compound  symmetry  system  theory  remark  result
Cl4I2Rb2Se  #139  -  PBEsol  -  largest normal-mode wavenumber at the simulation cell's Brillouin-zone center 263.1 cm^-1
CsKO2Tl2  #8  -  r2SCAN  -  atomic volume 26.7 Å3/atom
RbScTe2  #166  -  PET-OMat-S (machine-learned potential)  -  lowest Γ-point phonon frequency excluding acoustic modes (imaginary reported as negative) 62.24 cm^-1
AuPd  #141  -  PBEsol+DMFT  -  theoretical band gap 0.00 eV
Ag4Al  #12  fixed Ag4In cell  PBEsol  -  room-temperature resistivity 7.1 μΩ cm
ordered Cd0.8Zn0.2S  #119  -  HSE06  -  atomic volume 24.3 Å3/atom
AuBiRb2  #63  fixed Rb2AgBi cell  PBEsol  -  theoretical band gap 0.86 eV
BaF6Si  #225  -  HISS  -  theoretical smallest valence-to-conduction band gap at the same k-point 10.15 eV
H4Pb  #15  pressure: 8 GPa  rVV10  -  DOS within ~0.2 eV of EF 0.061 states/eV per atom
H4K2Mg  #139  -  HSE06  -  lowest Γ-point phonon frequency excluding acoustic modes (imaginary reported as negative) 111.1 cm^-1
BaNi4Si4Sr3  #107  -  MACE-MPA-0 (machine-learned potential)  -  atomic volume 23.6 Å3/atom
CGe7  #38  (001) in-plane biaxial strain of -1.6%  r2SCAN  -  DOS within ~0.2 eV of EF 0.084 states/eV per atom; total energy per atom referenced to zero strain 5.081 meV atom⁻¹; mean in-plane stress (negative in compression) -2.577 GPa
CdAs2O6  P-31m  -  PBEsol  -  bulk modulus 143 GPa
CCrV  #156  -  HSE06  -  Debye temperature (elastic) 773.9 K
Al4IrSi2Y  #123  -  PBEsol  -  DOS within ~0.2 eV of EF 0.315 states/eV per atom
chalcopyrite As2MgSi  -  -  r2SCAN  without LO-TO splitting  top zone-centre optical mode 392 cm^-1